{"formula": "LaScAl₂O₆", "sg": "Imm2, no. 44", "xc": "DFT-PBEsol", "average electron effective mass [mₑ]": 1.59}
{"formula": "TiMo₃", "sg": "R-3m, no. 166", "xc": "EAM (force field)", "remark": "without LO-TO splitting", "highest-frequency Γ mode without LO–TO splitting [cm⁻¹]": 311}